DFT results

HSE06 predicts that the yttrium-zirconium pair (Y_Hf–Zr_Hf) in HfO₂ [Pca2₁, no. 29] (charge 0, spin 1/2, about C1 symmetry, nucleus: O with 3 Hf at 2.05 to 2.15 Å, 2.7 Å from the atom with the most spin) (remark: the electron may be partly the host's own) has a principal component of A(¹⁷O) with the smallest absolute value of 0.94 MHz, a principal component of A(¹⁷O) with the second-largest magnitude of 1.15 MHz, a ¹⁷O A-tensor eigenvalue of largest magnitude of -18.6 MHz and a core-polarization contribution to the ¹⁷O isotropic hyperfine coupling constant of 5.42 MHz. r2SCAN-D4/SMD//B3LYP-D4 with 12 explicit outer waters predicts that the aqueous equilibrium [Cd(C6H5O7)(H2O)5]⁻ ⇌ [Cd(C6H5O7)(OH)(H2O)2]²⁻ + 2 H2O + H⁺ (ligand, in any protonation state: citrate) (remark: the same calculation in ωB97M-V/SMD missed its lab check; the method's mean absolute error on like measurements is 2.6 log units) has a pK_a at 25 °C of 9.1.